Calculated properties

| Formula | Space group | Method | ω$_p$ [eV] | v$_F$,rms [×10⁵ m/s] | ρ$_{0λ}$ product [×10⁻¹⁶ Ω m²] | Lowest Drude plasma frequency [eV] | ω$_p$,max [eV] | Best-axis ρλ [×10⁻¹⁶ Ω m²] |
|---|---|---|---|---|---|---|---|---|
| Ta-Ni-Rh compound Ta$_2$NiRh$_2$ | No. 36 | DFT-r2SCAN | 3.16 | 3.69 | 19.3 | 2.83 | 3.31 | 17.4 |
| Y-Mg-Rh compound Y$_5$MgRh$_6$ | No. 71 | DFT-r2SCAN | 4.13 | 6.35 | 19.3 | 3.70 | 4.49 | 17.2 |
| Sc-Zr-Cu compound Sc$_2$ZrCu$_3$ | No. 65 | DFT-r2SCAN | 3.54 | 3.29 | 14.1 | 3.25 | 4.03 | 11.7 |
| Ba-Mg-Au compound BaMg$_2$Au | No. 63 | DFT-r2SCAN | 3.30 | 4.41 | 22.5 | 2.51 | 4.06 | 15.3 |
| Ta3W2Mo | P4/mmm | DFT-r2SCAN | 7.35 | 6.92 | 7.26 | 6.48 | 7.74 | 6.45 |
| SrRhAl$_4$Si$_2$ (strontium rhodium aluminum silicide) | No. 123 | DFT-r2SCAN | 3.49 | 6.49 | 28.1 | 2.82 | 3.78 | 24.2 |
| LiBa$_3$Tc$_2$O$_9$ (lithium barium technetium oxide) | No. 164 | DFT-r2SCAN | 1.12 | 1.68 | 73.4 | 0.90 | 1.21 | 69.9 |
| Mg-Sn-Bi compound Mg$_4$SnBi | No. 12 | DFT-r2SCAN | 4.46 | 7.55 | 19.6 | 3.29 | 5.78 | 12.7 |